Relaxed structures from a DFT study of these cases:
- a 2-atom Pd cluster on α-cristobalite SiO2(101) with 4.9 F per nm²
- a single Pd adatom on α-cristobalite SiO2(101) with 4.9 F per nm²
- a 3-atom Pd cluster on α-cristobalite SiO2(101) with 4.9 F per nm²
- a 4-atom Pd cluster on α-cristobalite SiO2(101) with 4.9 F per nm²
- a 5-atom Pd cluster on α-cristobalite SiO2(101) with 4.9 F per nm²
- a 6-atom Pd cluster on α-cristobalite SiO2(101) with 4.9 F per nm²

They can include metastable forms and reference structures, such as a clean host or a free molecule. Learned potentials proposed many of the starting structures, and made any amorphous part.

A slab (F8H8O56Pd6Si32, net moment 2 μB), relaxed in PBEsol with the first 40 atoms held:
110
Lattice="12.8567 0 0 -2.0524 12.6918 0 0 0 26.7" pbc="T T F"
H 7.08 2.814 2
H 3.353 5.987 2
H -0.375 9.16 2
H 8.755 12.333 2
H 1.73 0.184 2.474
H 10.859 3.357 2.474
H 7.132 6.53 2.474
H 3.405 9.703 2.474
O 5.86 1.102 3.332
O 2.133 4.275 3.332
O 11.262 7.448 3.332
O 7.535 10.621 3.332
Si 6.589 2.542 3.355
Si 2.862 5.715 3.355
Si -0.866 8.888 3.355
Si 8.264 12.061 3.355
Si 2.254 0.294 3.843
O 9.267 0.518 3.774
Si 11.383 3.467 3.843
O 5.539 3.691 3.774
Si 7.656 6.64 3.843
O 1.812 6.864 3.774
Si 3.929 9.813 3.843
O 10.941 10.037 3.774
O 0 2.816 3.898
O 9.129 5.989 3.898
O 5.402 9.162 3.898
O 1.675 12.335 3.898
Si 5.232 0.017 4.345
O 2.383 1.84 4.29
Si 1.505 3.19 4.345
O 11.512 5.013 4.29
Si 10.634 6.363 4.345
O 7.785 8.186 4.29
Si 6.907 9.536 4.345
O 4.058 11.359 4.29
O 7.806 2.578 4.414
O 4.078 5.75 4.414
O 0.351 8.923 4.414
O 9.48 12.096 4.414
Si 9.106 1.718 4.861
O 10.415 2.673 4.884
Si 5.379 4.892 4.857
O 6.686 5.848 4.883
Si 1.652 8.064 4.858
O 2.958 9.023 4.882
Si 10.78 11.236 4.858
O -0.767 12.192 4.883
O 5.258 0.658 5.837
O 1.546 3.829 5.838
O 10.661 6.984 5.842
O 6.943 10.158 5.844
O 8.911 1.138 6.369
O 5.174 4.303 6.353
O 1.45 7.475 6.354
O 10.571 10.654 6.356
Si 4.747 0.398 7.349
O 0.285 2.082 7.312
Si 0.993 3.542 7.333
Si 6.402 9.889 7.347
O 9.321 5.358 7.401
Si 10.096 6.789 7.354
O 5.594 8.482 7.355
O 2.011 11.625 7.401
O 9.112 8.002 7.726
O 5.379 11.095 7.732
O 3.675 1.535 7.772
Si 5.789 4.469 7.849
O -0.076 4.683 7.752
O -0.133 10.148 7.838
Si -1.622 10.782 7.831
O 11.015 0.66 7.933
Si 9.545 1.329 7.854
O 7.254 3.785 7.931
O 3.53 6.922 7.922
Si 2.064 7.608 7.852
Si 12.538 0.995 8.347
O 9.678 2.884 8.272
O 5.956 6.025 8.269
O 2.241 9.157 8.3
O -1.495 12.335 8.288
O 5.994 0.506 8.378
O 2.201 3.602 8.41
Si 8.751 4.209 8.374
O 11.336 6.782 8.404
Si 5.029 7.345 8.352
O 7.59 9.914 8.435
Si 1.353 10.503 8.356
Si 3.507 2.75 8.834
Si -0.237 5.899 8.816
Si 5.199 12.282 8.808
O 8.572 0.543 8.913
O 4.805 3.707 8.882
O 1.083 6.831 8.872
O 10.34 9.929 8.886
Si 8.897 9.091 8.967
F -0.181 1.648 9.793
F 5.05 7.892 9.835
F 1.319 11.039 9.842
F 8.769 4.709 9.871
F 8.646 8.083 10.181
F 4.917 11.691 10.244
F 3.291 2.171 10.283
F -0.452 5.309 10.262
Pd 9.366 10.873 10.65
Pd 9.713 0.207 11.009
Pd 12.031 0.428 12.017
Pd 7.368 10.707 12.31
Pd 9.678 10.974 13.306
Pd 9.984 0.211 13.621

A slab (F8H8O56Pd6Si32, net moment 2 μB), relaxed in rev-vdW-DF2 with the first 40 atoms held:
110
Lattice="12.8567 0 0 -2.0524 12.6918 0 0 0 26.7" pbc="T T F"
H 7.08 2.814 2
H 3.353 5.987 2
H -0.375 9.16 2
H 8.755 12.333 2
H 1.73 0.184 2.474
H 10.859 3.357 2.474
H 7.132 6.53 2.474
H 3.405 9.703 2.474
O 5.86 1.102 3.332
O 2.133 4.275 3.332
O 11.262 7.448 3.332
O 7.535 10.621 3.332
Si 6.589 2.542 3.355
Si 2.862 5.715 3.355
Si -0.866 8.888 3.355
Si 8.264 12.061 3.355
Si 2.254 0.294 3.843
O 9.267 0.518 3.774
Si 11.383 3.467 3.843
O 5.539 3.691 3.774
Si 7.656 6.64 3.843
O 1.812 6.864 3.774
Si 3.929 9.813 3.843
O 10.941 10.037 3.774
O 0 2.816 3.898
O 9.129 5.989 3.898
O 5.402 9.162 3.898
O 1.675 12.335 3.898
Si 5.232 0.017 4.345
O 2.383 1.84 4.29
Si 1.505 3.19 4.345
O 11.512 5.013 4.29
Si 10.634 6.363 4.345
O 7.785 8.186 4.29
Si 6.907 9.536 4.345
O 4.058 11.359 4.29
O 7.806 2.578 4.414
O 4.078 5.75 4.414
O 0.351 8.923 4.414
O 9.48 12.096 4.414
Si 9.105 1.715 4.867
O 10.415 2.674 4.893
Si 5.377 4.888 4.864
O 6.688 5.848 4.892
Si 1.65 8.06 4.864
O 2.961 9.021 4.892
Si 10.779 11.234 4.866
O -0.765 12.19 4.892
O 5.253 0.653 5.844
O 1.545 3.849 5.834
O 10.675 6.992 5.844
O 6.944 10.168 5.846
O 8.891 1.123 6.367
O 5.164 4.288 6.357
O 1.434 7.462 6.357
O 10.564 10.64 6.365
Si 4.681 0.389 7.339
O 0.227 2.096 7.252
Si 0.951 3.551 7.316
O 9.302 5.322 7.346
Si 10.086 6.749 7.336
O 5.588 8.472 7.331
Si 6.361 9.903 7.335
O 1.899 11.627 7.353
O 3.62 1.549 7.737
O -0.119 4.703 7.726
O 9.064 7.955 7.693
O 5.323 11.096 7.714
O 10.989 0.623 7.923
Si 9.517 1.301 7.862
Si 5.767 4.451 7.862
O 3.512 6.926 7.939
Si 2.04 7.608 7.862
O -0.207 10.11 7.939
Si -1.67 10.807 7.859
O 7.235 3.762 7.951
Si 12.509 1.02 8.331
O 9.674 2.865 8.267
O 5.945 6.016 8.266
Si 5.022 7.343 8.349
O 2.213 9.169 8.285
O -1.492 12.37 8.266
O 5.898 0.458 8.414
O 2.144 3.6 8.419
Si 8.744 4.188 8.36
O 11.285 6.771 8.431
O 7.549 9.936 8.44
Si 1.307 10.507 8.364
Si 3.455 2.744 8.831
Si -0.268 5.892 8.826
Si 5.14 12.27 8.817
O 8.503 0.544 8.899
O 4.76 3.7 8.884
O 1.045 6.838 8.879
Si 8.865 9.087 8.851
O 10.191 10.042 8.905
F -0.21 1.724 9.746
F 8.791 4.751 9.84
F 5.07 7.921 9.825
F 1.346 11.079 9.841
F 8.672 8.332 10.226
F 4.885 11.625 10.241
F 3.246 2.131 10.272
F -0.477 5.274 10.265
Pd 9.588 11.344 10.845
Pd 9.781 0.595 11.07
Pd 7.166 10.918 11.955
Pd 11.835 0.658 12.61
Pd 9.216 10.992 13.484
Pd 9.462 0.235 13.711
